Calculated properties

## hydroxylated anatase TiO2(001) surface (4.7 terminal OH/nm²), Ti atom (in C11H18OTi; bonded to O and 5 C, and to 2 O of the surface) of the adsorbed product of the step O-H* + O-Ti(C5Me5)(OMe)2* → (O)2Ti(C5Me5)(OMe)* + MeOH (earlier: Ti(C5Me5)(OMe)3 binds at O-H and loses OMe as MeOH), coverage 0.78 per nm²
r²SCAN ΔSCF on r²SCAN+rVV10 geometries results
remark: its lab check passed, but had no case like this; the real surface's full reconstruction is left out; its calibration, in a metal, may not carry over; the product may have lower forms; less sure for a transition metal in a compound
Ti 2p3/2 core ionization energy (relative to the vacuum level of the surface with no adsorbate, calibrated using one experimental peak): 462.22 eV

## TiN(111), with a full layer of NH in the places of the next N, surface Ti atom (bonded to 3 N, and to F of the adsorbate; 0.7 Å above the adsorbate-free surface's top heavy atom) beside adsorbed atomic F, coverage 1.08 per nm²
r²SCAN ΔSCF on r²SCAN+rVV10 geometries results
remark: its lab check passed, but had no case like this; an idealized termination; its calibration, in a metal, may not carry over; a bond of the surface opens
Ti 2p3/2 core-level binding energy relative to E_F (calibrated against one experimental peak): 455.86 eV